r2SCAN gives Ti₄N₃ [C2/m] an average QTAIM charge of Ti of 1.40 e and an average QTAIM charge of N of -1.87 e.